Simulation summary

Task: estimate the GGA-PBE result for LaMn2Si2 in I4/mmm (ε_[110] = +3%, uniaxial).
Answer: mean transverse strain -0.757 %

Task: estimate the EAM (force field) result for TaWCo6 in P-6m2 (ε_[0001] = -2%, uniaxial).
Answer: energy relative to the unstrained cell 4.286 meV/atom and uniaxial stress, positive in tension -5.622 GPa